DFT results

With r²SCAN+D3(BJ)-ATM, we obtain for the neutral nitrogen self-interstitial (N(i)) in NaBa4B3N6 (Im-3m) (28-atom cell, from the pure elements) an E_f of 2.3 eV.
With r²SCAN+rVV10+SOC, we obtain for a neutral Ta-on-Nb antisite (site 1 of 2) in Ta2Nb2TiC5 (R3m) (40-atom cell, from the pure elements) (remark: doubtful: it includes the strain energy of another functional's geometry) an E_f of -0.1 eV.
With r²SCAN+rVV10, we obtain for a neutral strontium antisite on the sodium site (Sr(Na)) (site 1 of 2) in Na2SrSnCl6 (R3) (30-atom cell, from the pure elements) (remark: doubtful: it includes the strain energy of another functional's geometry) an E_f of -1.0 eV.
With SevenNet-0 (machine-learned potential), we obtain for a neutral Ga vacancy (site 3 of 8) in Ga8P7As (Cm) (32-atom cell, from the pure elements) an E_f of 2.9 eV.
Calculations on a neutral chromium-site vacancy (V(Cr)) in CrIr5 (Amm2) (36-atom cell, Cr-rich) with PET-OMat-S (machine-learned potential) yield an E_f of 2.6 eV.
Calculations on a neutral nitrogen interstitial (N(i)) in MoCuAl2 (Cmmm) (32-atom cell, from the pure elements) with r²SCAN+rVV10 yield an E_f of -0.1 eV.
Calculations on a neutral silicon antisite on the zinc site (Si(Zn)) in Zn2Si3O8 (C2/m) (26-atom cell, from the pure elements) with r²SCAN (remark: doubtful: it includes the strain energy of another functional's geometry) yield an E_f of 1.7 eV.
Calculations on a neutral lithium interstitial (Li(i)) in double perovskite Sr2CoNbO6 (Fm-3m) (40-atom cell, from the pure elements) with mBEEF (remark: doubtful: it includes the strain energy of another functional's geometry) yield an E_f of 4.4 eV.